DFT results

tetragonal NaMg2AlS4 [I-42m, #121], biaxially strained by +2.4% in the (100) plane
functional: PBEsol
energy difference ΔE with respect to the unstrained lattice: 4.642 meV atom⁻¹
direction-averaged in-plane stress σip (positive for tension): 1.345 GPa

hexagonal NdHI2 [P63/mmc, #194], shear strain of +1.5% between the [11-20] and [0001] directions
functional: MACE-MPA-0+D3(BJ) (machine-learned potential)
energy difference ΔE with respect to the unstrained lattice: 0.149 meV atom⁻¹
τ_shear: 0.113 GPa

orthorhombic calcium dioxide (CaO2) [Pna21, #33], biaxially strained by -1% in the (001) plane
functional: PET-OMat-S+D3(BJ) (machine-learned potential)
energy difference ΔE with respect to the unstrained lattice: 1.327 meV atom⁻¹
direction-averaged in-plane stress σip (positive for tension): -1.723 GPa

rhombohedral CdPbF6 [R-3, #148], biaxially strained by +1.5% in the (0001) plane
functional: OFR2
energy difference ΔE with respect to the unstrained lattice: 0.188 meV atom⁻¹
direction-averaged in-plane stress σip (positive for tension): 0.309 GPa

CaScZn4 [Pmmm], +2% biaxial strain in the (001) plane
functional: PET-MAD-S 1.6 (machine-learned potential)
energy difference ΔE with respect to the unstrained lattice: 5.380 meV atom⁻¹
direction-averaged in-plane stress σip (positive for tension): 2.237 GPa

monoclinic Be2HgZnSe4 [Cm, #8], shear strain of +1.8% between the [100] and [010] directions
functional: MACE-MPA-0 (machine-learned potential)
energy difference ΔE with respect to the unstrained lattice: 0.509 meV atom⁻¹
τ_shear: 0.411 GPa

tetragonal BaCaIn2Al2Te8 [P422, #89], under biaxial strain of -3% in the (001) plane, other dimensions fixed
functional: OFR2
energy difference ΔE with respect to the unstrained lattice: 13.44 meV atom⁻¹
direction-averaged in-plane stress σip (positive for tension): -2.086 GPa

orthorhombic CdMgS2 [Pmn21, #31], +2.4% strain along [001], no Poisson relaxation
functional: r²SCAN
energy difference ΔE with respect to the unstrained lattice: 3.143 meV atom⁻¹
uniaxial stress (tension positive): 1.735 GPa

rhombohedral SiGe [R-3m, #166], biaxially strained by +1% in the (11-20) plane
functional: r²SCAN
energy difference ΔE with respect to the unstrained lattice: 2.591 meV atom⁻¹
direction-averaged in-plane stress σip (positive for tension): 1.913 GPa

trigonal tellurium disulfide (TeS2) [P-3m1, #164], biaxially strained by +3% in the (0001) plane
functional: rev-vdW-DF2
energy difference ΔE with respect to the unstrained lattice: 13.32 meV atom⁻¹
direction-averaged in-plane stress σip (positive for tension): 2.804 GPa

HfTiSn2C4 [P3m1], -3% biaxial strain in the (11-20) plane
functional: r²SCAN
energy difference ΔE with respect to the unstrained lattice: 22.92 meV atom⁻¹
direction-averaged in-plane stress σip (positive for tension): -7.740 GPa

monoclinic SrBi2O4 [C2/m, #12], +2% strain along [001], no Poisson relaxation
functional: PET-MAD-S 1.6+D3(BJ) (machine-learned potential)
energy difference ΔE with respect to the unstrained lattice: 1.081 meV atom⁻¹
uniaxial stress (tension positive): 0.895 GPa

Rb4HCl2Br [P2/m], -1% uniaxial strain along [100]
functional: PBEsol
energy difference ΔE with respect to the unstrained lattice: 0.168 meV atom⁻¹
uniaxial stress (tension positive): -0.153 GPa

SiGe3 [R3m], -3% biaxial strain in the (0001) plane
functional: MACE-MPA-0 (machine-learned potential)
energy difference ΔE with respect to the unstrained lattice: 22.88 meV atom⁻¹
direction-averaged in-plane stress σip (positive for tension): -5.695 GPa

orthorhombic Y2Ir2In [Immm, #71], biaxially strained by +3% in the (100) plane
functional: PET-OMAD-S (machine-learned potential)
energy difference ΔE with respect to the unstrained lattice: 15.43 meV atom⁻¹
direction-averaged in-plane stress σip (positive for tension): 3.776 GPa

ZnMg3S3Se [R3m], +1.5% biaxial strain in the (11-20) plane, other dimensions held
functional: r²SCAN
energy difference ΔE with respect to the unstrained lattice: 4.366 meV atom⁻¹
direction-averaged in-plane stress σip (positive for tension): 1.992 GPa